Simulation summary

Ag3Sn2Ge3P6 in #217 by DFT-r2SCAN → single-crystal elastic constant C11 102 GPa, single-crystal elastic constant C12 54.2 GPa, single-crystal elastic constant C44 49.1 GPa
LaScGa2 in #225 by DFT-r2SCAN → reflection dip wavelength λ_dip 460 nm, dip reflectance 52 %